DFT results

PbNi₉Fe₂ (space group P4/mmm); PBEsol+SOC; electronic DOS in a window of about ±0.4 eV centered on the Fermi energy: 0.851 states/eV per atom; highest spin moment of any atom: 2.878 μ_B; maximum absolute m_orb over all atomic sites: 0.053 μ_B
MgPb3Sn2S6 (space group P3m1), -1.5% biaxial strain in the (0001) plane; SevenNet-0 (machine-learned potential); volume per atom: 24.4 Å3/atom